compound  system  functional  remark  bond length Si-O [Å]  bond length Si-F (to the adsorbate) [Å]
α-cristobalite SiO$_2$(101) slab with 4.9 Si-bound CH$_3$ per nm² of surface  surface Si atom (bonded to 3 O, and to F of the adsorbate; 2.3 Å below the adsorbate-free surface's top heavy atom) beside reacted NF3 (split into CH3F2N (with CH3 from the slab, with no bond to the surface) and F (on Si)), coverage 0.61 × 10¹⁴ cm⁻²  r2SCAN+rVV10  other products may be lower  1.60  1.59